{"compound": "a-HfO2 with a surface OH coverage of 6.7 per nm²", "system": "HfCl4 adsorbed, 1.19 nm² cell, gas at 10 Pa", "method": "transition-state theory on rev-vdW-DF2//r2SCAN+rVV10", "remark": "not checked against measurements; one patch of a glass that a learned potential made", "base-10 logarithm of the equilibrium fractional coverage of the intact adsorbate at 250 °C, without reactions": 0.0}
{"compound": "amorphous TiO2 with 4.1 OH per nm²", "system": "tricarbonyl(trimethylenemethane)ruthenium adsorbed on a full inhibitor layer of 3-hexyne (bound by hexyne + H* → C6H11*; 2.7 per nm²), less one molecule per cell,, 1.46 nm² cell, gas at 10 Pa", "method": "transition-state theory on optB88-vdW//r2SCAN+rVV10", "remark": "not checked against measurements; one patch of a glass that a learned potential made; with estimated vibrations", "base-10 logarithm of the equilibrium fractional coverage of the intact adsorbate at 250 °C, without reactions": -5.8}
{"compound": "Ru (0001), bare", "system": "RuO4 adsorbed on a full inhibitor layer of hexafluoroacetylacetone (enol) (bound by Hhfac → C5HO2F6* + ½ H2; 2.5 per nm²), less one molecule per cell,, 1.57 nm² cell, gas at 10 Pa", "method": "transition-state theory on r2SCAN+rVV10", "remark": "not checked against measurements; with estimated vibrations", "base-10 logarithm of the equilibrium fractional coverage of the intact adsorbate at 250 °C, without reactions": 0.0}
{"compound": "bare cubic TaN(100), distorted", "system": "methoxo(methyl)bis(methylcyclopentadienyl)hafnium adsorbed, 1.54 nm² cell, gas at 10 Pa", "method": "transition-state theory on rev-vdW-DF2//r2SCAN+rVV10", "remark": "not checked against measurements; a structure isn't fully relaxed; its electronic state is in doubt; the ideal slab's distortion is peculiar to this cell", "base-10 logarithm of the equilibrium fractional coverage of the intact adsorbate at 250 °C, without reactions": -1.0}